First-principles data

formula & symmetry & system & method & work function [eV] \\
\hline
Ti$_3$In$_2$Se$_6$(010) surface & C2/m & film thickness 16.0 Å & GAM & 4.12 \\